Computed values

With PBEsol, we obtain for the orthorhombic Pd₃Se₂ (100) surface (space group Cmcm) (3.6 Å thick) a DOS near E_F (about ±0.2 eV) of 0.442 states/eV per atom. With PBEsol, we obtain for the (010) surface of La6NSe3S2 (space group C2/m) (12.3 Å film) a DOS near E_F (about ±0.2 eV) of 0.509 states/eV per atom. Calculations on the tetragonal Mo₂V (001) surface (space group I4/mmm) (4.6 Å thick) with r2SCAN yield a DOS near E_F (about ±0.2 eV) of 1.151 states/eV per atom, a spin polarization ratio near the Fermi energy of 25.19 % and a maximum local spin moment of 0.951 μB. Calculations on the orthorhombic CuIrLaCa (110) surface (space group Amm2) (8.6 Å thick) with BEEF-vdW yield a DOS near E_F (about ±0.2 eV) of 0.552 states/eV per atom. Calculations on a (101) film of NiCuIn4 (about 7 Å thick ({111} on the underlying cubic axes), with Al for the outermost In) with rev-vdW-DF2 yield a DOS near E_F (about ±0.2 eV) of 0.332 states/eV per atom. Calculations on the orthorhombic AuRhLa₃ (110) surface (space group Cmcm) (11.7 Å thick) with r²SCAN+SOC yield a DOS near E_F (about ±0.2 eV) of 1.009 states/eV per atom. Calculations on the orthorhombic Sc₃Se₂S (100) surface (space group Immm) (5.6 Å thick) with r²SCAN+SOC yield a DOS near E_F (about ±0.2 eV) of 0.563 states/eV per atom. Calculations on the (100) surface of BaMgAl2Si (space group Imm2) (9.0 Å film) with rev-vdW-DF2 yield a DOS near E_F (about ±0.2 eV) of 0.311 states/eV per atom. Calculations on tetragonal InCu₃Se₄ (space group I4̄2m) with LDA yield a DOS near E_F (about ±0.2 eV) of 0.637 states/eV per atom. With optB86b-vdW, we obtain for the tetragonal CuMo (110) surface (space group P4/mmm) (5.4 Å thick) a DOS near E_F (about ±0.2 eV) of 1.481 states/eV per atom. Calculations on the trigonal Pd₂LaMgGe₂ (101̄0) surface (space group P3̄m1) (11.2 Å thick) with r²SCAN+SOC yield a DOS near E_F (about ±0.2 eV) of 0.582 states/eV per atom. With HSE06, we obtain for the (010) surface of La5Ga2 (space group Ibam) (15.0 Å film) a DOS near E_F (about ±0.2 eV) of 0.979 states/eV per atom. Calculations on the cubic MoV (110) surface (space group Pm3̄m) (12.9 Å thick) with HISS+SOC yield a DOS near E_F (about ±0.2 eV) of 0.581 states/eV per atom. With mBEEF, we obtain for the tetragonal Al₅Ni₂Co₂Rh (110) surface (space group P4/mmm) (8.1 Å thick) a DOS near E_F (about ±0.2 eV) of 0.387 states/eV per atom, a spin polarization ratio near the Fermi energy of 17.41 % and a maximum local spin moment of 1.178 μB. Calculations on the monoclinic Ni₂Co₃Fe (100) surface (space group C2/m) (10.4 Å thick) with HSE12s (remark: doubtful: the run may have ended in a false, metastable or unconverged electronic or spin state) yield a DOS near E_F (about ±0.2 eV) of 0.262 states/eV per atom, a spin polarization ratio near the Fermi energy of -18.82 % and a maximum local spin moment of 3.271 μB. Calculations on a (100) slab of WV₂Si₂ (slab thickness of about 10 Å, indexed in the ordered cell, V atoms nearest the surface replaced with Mo) with r2SCAN yield a DOS near E_F (about ±0.2 eV) of 0.585 states/eV per atom.